Computed values

BiAs3Se3Te3, sheet / r2SCAN / mean distance to the closest neighbouring atom 2.680 Å / separation of the outermost nuclei along the surface normal 7.160 Å / lattice parameter along the a axis 3.974 Å / b lattice parameter 7.002 Å / mean distance d_avg of the 6 nearest atoms from the As site 2.886 Å
zinc blende GaAs [No. 216], +3% biaxial strain parallel to (001), zero out-of-plane strain / PBEsol / mean distance to the closest neighbouring atom 2.500 Å / minimum distance from As to its nearest neighbors 2.500 Å / largest As–ligand distance in the first coordination shell 2.500 Å
Cd3Se2Te [No. 156], +3% biaxial strain parallel to (0001), zero out-of-plane strain / r2SCAN / mean distance to the closest neighbouring atom 2.724 Å / minimum distance from Cd to its nearest neighbors 2.686 Å / largest Cd–ligand distance in the first coordination shell 2.874 Å
Ge2SiN4 [No. 9], +2.4% biaxial strain parallel to (001), zero out-of-plane strain / PBEsol / mean distance to the closest neighbouring atom 1.803 Å / minimum distance from Ge to its nearest neighbors 1.839 Å / largest Ge–ligand distance in the first coordination shell 1.904 Å
GeScSbTe4, two-dimensional crystal / PBE / mean distance to the closest neighbouring atom 2.908 Å / separation of the outermost nuclei along the surface normal 11.41 Å / lattice parameter along the a axis 4.182 Å / mean distance d_avg of the 6 nearest atoms from the Sc site 2.956 Å
CdMnTi2O6 [No. 146], sheared by +1.2% between the [11-20] and [0001] axes / PBE / mean distance to the closest neighbouring atom 1.945 Å / minimum distance from Ti to its nearest neighbors 1.882 Å / largest Ti–ligand distance in the first coordination shell 2.131 Å
ZnMn3Te4 [No. 164], in the unit cell of CdMn3Te4 / PBE / mean distance to the closest neighbouring atom 2.899 Å / mean distance d_avg of the 8 nearest atoms from the Zn site 3.027 Å
hcp Ti, uniaxial strain ∥ [11-20]: +4.5%, transverse dimensions constant / PBEsol / mean distance to the closest neighbouring atom 2.847 Å / minimum distance from Ti to its nearest neighbors 2.847 Å / largest Ti–ligand distance in the first coordination shell 3.027 Å
InGa3N2As2 [No. 6], uniaxial strain ∥ [010]: +1%, transverse dimensions constant / PBE / mean distance to the closest neighbouring atom 2.129 Å / minimum distance from In to its nearest neighbors 2.303 Å / largest In–ligand distance in the first coordination shell 2.670 Å
Al2BP3 [P3m1], on the lattice of Ga2BP3 / r2SCAN / mean distance to the closest neighbouring atom 2.163 Å / mean distance d_avg of the 4 nearest atoms from the Al site 2.300 Å
ZrW3TiC5 [No. 160], +2.4% biaxial strain parallel to (0001), zero out-of-plane strain / PBEsol / mean distance to the closest neighbouring atom 2.211 Å / minimum distance from Zr to its nearest neighbors 2.300 Å / largest Zr–ligand distance in the first coordination shell 2.351 Å
CoNi3B2 [Fmm2], +3% uniaxial strain along [001], other dimensions held / PBE / mean distance to the closest neighbouring atom 2.140 Å / minimum distance from Co to its nearest neighbors 2.129 Å / largest Co–ligand distance in the first coordination shell 2.729 Å
Ag2CuAl [No. 156], uniaxial strain ∥ [11-20]: +1.6%, transverse dimensions constant / PBEsol / mean distance to the closest neighbouring atom 2.626 Å / minimum distance from Cu to its nearest neighbors 2.525 Å / largest Cu–ligand distance in the first coordination shell 2.875 Å
NbSn3S7Se [No. 156], in the unit cell of NbMo3S7Se / PBE+D3(BJ) / mean distance to the closest neighbouring atom 2.524 Å / mean distance d_avg of the 6 nearest atoms from the Sn site 2.574 Å
Ta5P6 [No. 193], uniaxial strain ∥ [11-20]: +3%, transverse dimensions constant / PBE / mean distance to the closest neighbouring atom 2.524 Å / minimum distance from Ta to its nearest neighbors 2.520 Å / largest Ta–ligand distance in the first coordination shell 2.610 Å
Sc2Y3GaN6 [No. 99], in the unit cell of Sc2In3GaN6 / PBE / mean distance to the closest neighbouring atom 2.191 Å / mean distance d_avg of the 6 nearest atoms from the Y site 2.323 Å
HfZrSi2O8 [No. 25], in the unit cell of HfZrTi2O8 / PBEsol / mean distance to the closest neighbouring atom 2.022 Å / mean distance d_avg of the 8 nearest atoms from the Si site 2.070 Å
InCuGa2O4 [No. 187], sheared by +2.25% between the [0001] and [11-20] axes / PBEsol / mean distance to the closest neighbouring atom 1.971 Å / minimum distance from O to its nearest neighbors 1.844 Å / largest O–ligand distance in the first coordination shell 2.256 Å
MgMnS2 [No. 12], sheared by +2.25% between the [001] and [010] axes / PBE / mean distance to the closest neighbouring atom 2.441 Å / minimum distance from Mn to its nearest neighbors 2.397 Å / largest Mn–ligand distance in the first coordination shell 2.591 Å
In4Se3S [No. 156] / PBE+D3(BJ) / mean distance to the closest neighbouring atom 2.624 Å / lattice parameter along the a axis 3.988 Å / mean distance d_avg of the 4 nearest atoms from the In site 2.664 Å
Sc2GaN3 [No. 164], uniaxial strain ∥ [11-20]: -2.4%, transverse dimensions constant / PBEsol / mean distance to the closest neighbouring atom 2.157 Å / minimum distance from N to its nearest neighbors 2.121 Å / largest N–ligand distance in the first coordination shell 2.222 Å
Ge2Se3S, two-dimensional crystal / PBE / mean distance to the closest neighbouring atom 2.526 Å / separation of the outermost nuclei along the surface normal 3.059 Å / lattice parameter along the a axis 7.158 Å / mean distance d_avg of the 6 nearest atoms from the Ge site 2.546 Å
Cu2FeSnSe4 [No. 121], uniaxial strain ∥ [110]: -1.5%, transverse dimensions constant / PBEsol / mean distance to the closest neighbouring atom 2.391 Å / minimum distance from Sn to its nearest neighbors 2.622 Å / largest Sn–ligand distance in the first coordination shell 2.631 Å
InGaAl2Se6 [No. 146], sheared by +2.25% between the [0001] and [1-100] axes / PBEsol / mean distance to the closest neighbouring atom 2.540 Å / minimum distance from Al to its nearest neighbors 2.516 Å / largest Al–ligand distance in the first coordination shell 2.648 Å